First-principles data

According to r²SCAN, the neutral V_O defect in Li2CuCo2O6 (C2/m) has a net moment change per monovacancy (ΔM_vac) of 0.50 μB. At the r²SCAN level, a neutral S vacancy in AgBiPtS2 (Cmc21) shows a net moment change per monovacancy (ΔM_vac) of 0.00 μB. At the r²SCAN level, a neutral Zn vacancy in Zn2VN3 (Cmc21) shows a net moment change per monovacancy (ΔM_vac) of 1.48 μB. At the r²SCAN level, the neutral V_Sr defect in SrPdSn3 (I4mm) shows a net moment change per monovacancy (ΔM_vac) of 0.00 μB.